Crystal  Space group  System  Theory  Surface energy per unit area [J m-2]
GaBP2  I-42d  (102) surface  r2SCAN  1.15
CuSi3Sr2(010) slab  Fmmm, No. 69  -  r2SCAN  1.19
AuLaPd2(001) slab  Pmma, No. 51  -  r2SCAN  1.04
Al2Au2Na(201) slab  P4/nmm, No. 129  -  r2SCAN  0.79
Co6FeMn(001) slab  Amm2, No. 38  -  r2SCAN  2.41
ScIn2  Cmmm  (151) surface  r2SCAN  0.97
CoGa2Gd(111) slab  Cmmm, No. 65  -  r2SCAN  1.44
IrSi64  R-3m  (01-12) surface  r2SCAN  1.47
HgIn2Se3(001) slab  C2/m, No. 12  -  r2SCAN+rVV10  0.10
Cd2SeTe2Zn(010) slab  Cmc21, No. 36  -  r2SCAN+rVV10  0.38
PdSn6Sr2(11-21) slab  P-3m1, No. 164  -  r2SCAN  0.47
Bi2Th(001) slab  Pnma, No. 62  -  r2SCAN  0.79